First-principles data

r²SCAN+rVV10 predicts that (cyclopentadienyl)trimethoxohafnium adsorbed on a full inhibitor layer of butanethiol (bound by BuSH → C4H9* + S* + ½ H2; 2.7 per nm²), less one molecule per cell, on W (110), bare (slab cell with a surface area of 1.48 nm²) has a nearest-neighbour distance from the molecule's C to surface W of 3.13 angstrom, a precursor Hf height relative to the top of the undisturbed layer (highest heavy atom) of 1.0 angstrom and a net molecular charge in the adsorbed state (Bader partitioning) of -0.03 e.